| Compound | Functional | Remark | Result |
|---|---|---|---|
| surface-bound Mo(NH)(OH)Cl2 on (001)-oriented, Mo/N-terminated beta-phase Mo2N | rev-vdW-DF2 | the program warned about an electronic state | shortest bond from adsorbate Mo to surface Mo 2.81 Å; shortest bond from adsorbate Cl to surface Mo 2.48 Å; shortest bond from adsorbate N to surface Mo 2.02 Å; shortest bond from adsorbate O to surface Mo 2.11 Å; longest Mo-Cl bond length within the adsorbate 2.48 Å; Mo-N bond length within the adsorbate 1.87 Å |
| Mo(OH)Cl4 adsorbed on Mo(111) | rev-vdW-DF2 | some starts fell apart, so it may be short-lived | shortest bond from adsorbate Mo to surface Mo 2.86 Å; shortest bond from adsorbate Cl to surface Mo 2.47 Å; shortest bond from adsorbate O to surface Mo 1.99 Å; longest Mo-Cl bond length within the adsorbate 2.63 Å; Mo-O bond length within the adsorbate 2.10 Å; O-H bond length within the adsorbate 0.98 Å |